DFT results

At the r2SCAN level, LaPt2Cu in R-3m shows a 5d-projected electron count per La site in the occupied bands of 2.0, an EF-referenced center of mass of the occupied La 5d partial DOS of -2.78 eV, a 4f-projected electron count per La site in the occupied bands of 0.2, an EF-referenced center of mass of the occupied La 4f partial DOS of -2.20 eV, a 5d-projected electron count per Pt site in the occupied bands of 9.1 and an EF-referenced center of mass of the occupied Pt 5d partial DOS of -3.01 eV.
At the r2SCAN level, IrWO6 in P2_1/c shows a nearest-neighbour bond length d(Ir–O) of 1.88 Å and a nearest-neighbour bond length d(W–O) of 1.89 Å.